Q: What does PET-OMAD-S (machine-learned potential) give for LaYAl2O6 in I-42m (+3% biaxial strain in the (100) plane)?
A: The strain energy is 22.05 meV atom⁻¹ and the average in-plane stress (σ_xx + σ_yy)/2 (tensile > 0) is 10.75 GPa.

Task: estimate the PET-OMAD-S (machine-learned potential) result for gamma-Ge3N4 in Fd-3m, cubic (ε_[001] = -1.5%, uniaxial).
Answer: strain energy 1.872 meV atom⁻¹ and uniaxial stress (tension positive) -4.049 GPa

Task: estimate the GFN1-xTB (tight binding) result for Al4SbPAs2 in Pm (-3% biaxial strain in the (001) plane, other dimensions held).
Answer: strain energy 19.70 meV atom⁻¹ and average in-plane stress (σ_xx + σ_yy)/2 (tensile > 0) -4.705 GPa

Task: estimate the PET-MAD-S 1.6 (machine-learned potential) result for PtAgCuAl in Pmmm, orthorhombic (biaxial ε_∥ = +1%, (001) plane).
Answer: strain energy 1.955 meV atom⁻¹ and average in-plane stress (σ_xx + σ_yy)/2 (tensile > 0) 2.121 GPa

Task: estimate the DFT (PBEsol) result for Cu2CdTiTe4 in I-42m (+1% uniaxial strain along [110], other dimensions held).
Answer: strain energy 0.677 meV atom⁻¹ and uniaxial stress (tension positive) 0.752 GPa

Task: estimate the RPBE result for BaSrTi2O6 in P4/mmm, tetragonal (ε_[100] = +1.2%, uniaxial).
Answer: strain energy 1.521 meV atom⁻¹ and uniaxial stress (tension positive) 3.163 GPa

Q: What does r2SCAN meta-GGA give for Al3NP2 in P3m1, trigonal (biaxial ε_∥ = -3%, (0001) plane)?
A: The strain energy is 22.11 meV atom⁻¹ and the average in-plane stress (σ_xx + σ_yy)/2 (tensile > 0) is -7.269 GPa.

Q: What does DFT (PBEsol) give for YLu2ScO6 in R3, rhombohedral ((11-20) plane strained biaxially by +1%, remaining dimensions unchanged)?
A: The strain energy is 2.197 meV atom⁻¹ and the average in-plane stress (σ_xx + σ_yy)/2 (tensile > 0) is 2.855 GPa.

Task: estimate the DFT (PBE) result for ZnRh2O4 in Fd-3m, cubic ((001) plane strained biaxially by +2%, remaining dimensions unchanged).
Answer: strain energy 9.869 meV atom⁻¹ and average in-plane stress (σ_xx + σ_yy)/2 (tensile > 0) 7.038 GPa

Task: estimate the PET-OMat-S (machine-learned potential) result for B20 NiSi (ε_[110] = +1.5%, uniaxial).
Answer: strain energy 0.864 meV atom⁻¹ and uniaxial stress (tension positive) 1.575 GPa

Q: What does DFT (PBE) give for Al3PAsSb in P3m1, trigonal (ε_[11-20] = +1%, uniaxial)?
A: The strain energy is 0.719 meV atom⁻¹ and the uniaxial stress (tension positive) is 0.948 GPa.

Q: What does DFT (PBE) give for LaPb2TaO6 in R-3, rhombohedral (shear strain of +2.4% between the [11-20] and [0001] directions)?
A: The strain energy is 1.344 meV atom⁻¹ and the shear component of the stress tensor is 1.131 GPa.